First-principles data

Be on Al's site next to Y on Al's site in wurtzite AlN (P63mc) (charge -1, atom: N with 1 Be at 1.74 Å, 2 Al at 1.83 Å and 1 Y at 2.13 Å, 1.7 Å from the defect) was studied in PBEsol ΔSCF on r2SCAN geometries (remark: such values missed their lab check), where its N 1s core-level shift relative to the perfect crystal equals -1.47 eV.